Calculated properties

Task: estimate the rev-vdW-DF2 result for α-zirconium nitride iodide (Pmmn).
Answer: magnetic moment 0.00 μB/atom

Q: What does r2SCAN+rVV10 give for CsSbB6O12 (R3)?
A: The magnetic moment is 0.00 μB/atom.

Task: estimate the r²SCAN result for CsNaZrTe3 (Cmcm).
Answer: magnetic moment 0.00 μB/atom

Q: What does r2SCAN+rVV10 give for dimercury oxide (Hg2O) (P-3m1)?
A: The magnetic moment is 0.00 μB/atom.

Task: estimate the r2SCAN+U result for CoAs2O6 (P-31m).
Answer: magnetic moment 0.00 μB/atom

Task: estimate the r²SCAN result for AcThPTe (R3m).
Answer: magnetic moment 0.00 μB/atom

Task: estimate the r2SCAN+rVV10 result for MgInBr3 (Cmcm).
Answer: magnetic moment 0.00 μB/atom

Task: estimate the HSE06 result for CuZnGeSi2As5 (Cm).
Answer: magnetic moment 0.00 μB/atom

Task: estimate the r²SCAN result for BaMg2Ge2 (I4/mmm).
Answer: magnetic moment 0.00 μB/atom

Q: What does PBE give for Na2Ge2AsP (R3m)?
A: The magnetic moment is 0.00 μB/atom.

Q: What does r²SCAN give for LiCaCd (Imma)?
A: The magnetic moment is 0.00 μB/atom.

Q: What does r2SCAN+rVV10 give for GaBiPo (R-3m)?
A: The magnetic moment is 0.00 μB/atom.

Task: estimate the r2SCAN+rVV10 result for Pt2TiGa (P63/mmc).
Answer: magnetic moment 0.00 μB/atom

Task: estimate the r2SCAN+rVV10 result for KIn2PS2 (P-4m2).
Answer: magnetic moment 0.00 μB/atom

Task: estimate the r²SCAN result for lithium tetrachlorogallate (LiGaCl4) (I-4).
Answer: magnetic moment 0.00 μB/atom

Task: estimate the r²SCAN result for Mg3ZnO4 (Pmn21).
Answer: magnetic moment 0.00 μB/atom

Task: estimate the r2SCAN+D4 result for LuI3 (P63/mmc).
Answer: magnetic moment 0.00 μB/atom

Q: What does r²SCAN give for Li2Hg2Te3 (Imm2)?
A: The magnetic moment is 0.00 μB/atom.

Task: estimate the r²SCAN result for Na6H2TeS (Fm-3m).
Answer: magnetic moment 0.00 μB/atom

Q: What does PBEsol give for CaTl2Pb (I4/mmm)?
A: The magnetic moment is 0.00 μB/atom.

Q: What does r2SCAN+rVV10 give for NaCl-type holmium monoantimonide (remark: 4f moments left out)?
A: The magnetic moment is 0.00 μB/atom.

Q: What does r²SCAN give for LiCaFeAs2 (Cmc21)?
A: The magnetic moment is 0.00 μB/atom.

Task: estimate the r²SCAN result for LiMgNiSi (F-43m).
Answer: magnetic moment 0.00 μB/atom

Task: estimate the r²SCAN result for InF3 (Pm-3m).
Answer: magnetic moment 0.00 μB/atom

Task: estimate the r2SCAN+rVV10 result for K2SeBr2Cl4 (I4/m).
Answer: magnetic moment 0.00 μB/atom

Q: What does r²SCAN give for LaCuTeSe (P21/m)?
A: The magnetic moment is 0.00 μB/atom.

Q: What does r²SCAN give for NaBF4 (Pmn21)?
A: The magnetic moment is 0.00 μB/atom.

Task: estimate the r²SCAN result for CaZnNI (Cmcm).
Answer: magnetic moment 0.00 μB/atom

Q: What does r2SCAN+rVV10 give for CaMg5Sb4 (I-4m2)?
A: The magnetic moment is 0.00 μB/atom.

Q: What does r2SCAN+rVV10 give for Li3YI6 (C2)?
A: The magnetic moment is 0.00 μB/atom.

Task: estimate the r2SCAN+rVV10 result for KNaH2 (R-3m).
Answer: magnetic moment 0.00 μB/atom

Task: estimate the r2SCAN+D4 result for Ga2HfSe4 (P-3m1).
Answer: magnetic moment 0.00 μB/atom